Calculated properties

Compound	Case	Functional	Remark	Result
monoclinic HfO<sub>2</sub>(001) surface after amination, with 3.8 bridging NH<sub>2</sub> per nm² and 3.8 bridging OH per nm²	those unreacted N-H bonds that were held in place (2 per cell) around the step N-H* + HfCl4 → N-HfCl3* + HCl, 1.1 nm² cell	finite-field PBEsol	not checked against measurements; the product may have lower forms; each bond is taken as a local mode	total stretching-mode intensity I<sub>IR</sub> after the reaction step (surface-normal field) 5 km/mol
hydroxylated wurtzite ZnO(0001) slab carrying 5.6 bridging OH groups per square nanometer	those unreacted O-H bonds that were held in place (4 per cell) around the step O-H* + SiMe3(NMe2) → O-SiMe3* + HNMe2, 1.1 nm² cell	finite-field PBEsol	not checked against measurements; the slab has an unscreened polarization field; each bond is taken as a local mode	total IR int. of their str. modes (before step, out-of-plane E-field) 6 km/mol
hydroxylated α-Al2O3(0001), with 15.3 bridging OH per nm²	those unreacted O-H bonds that were held in place (16 per cell) around the step Ru(chd)(CO)3 → Ru(chd)(CO)2* + CO (chd = 1,3-cyclohexadiene), 1.4 nm² cell	finite-field PBEsol	not checked against measurements; the product may have lower forms; each bond is taken as a local mode	total stretching-mode intensity I<sub>IR</sub> after the reaction step (surface-normal field) 75 km/mol
(110)-oriented silicon with hydrogen surface termination outside the reaction site	those unreacted Si-H bonds that were held in place (7 per cell) around the step SiHCl3(g) → SiCl3* + H* (at two bonded surface atoms (bare Si and bare Si)), 1.3 nm² cell	finite-field PBEsol	not checked against measurements; the product may have lower forms; each bond is taken as a local mode	total stretching-mode intensity I<sub>IR</sub> after the reaction step (surface-normal field) 32 km/mol